Formula  Case  Method  Remark  Initial-state Ga 1s core-level binding energy shift relative to the Ga average in the defect-free film [eV]  Ga 1s binding energy shift in the initial-state approximation, relative to the same atom without the defect [eV]
Ga-Zn-O in the amorphous phase (Ga:Zn at. ratio 5:1)  Ga atom (bonded to 4 O; to 5 O without the defect; 2.23 Å from the defect) at an O vacancy (charge +2; the missing O was bonded to 3 Ga; nearest metals Ga at 1.6 Å, Ga at 2.2 Å, Ga at 2.6 Å, Ga at 3.3 Å and Ga at 3.4 Å)  r2SCAN  not checked against measurements; a learned potential made the glass; includes a lasting rearrangement of the glass; without the cell's charged background, about 0.2 eV higher per unit of positive charge; with the core hole its sign may differ  0.12  0.09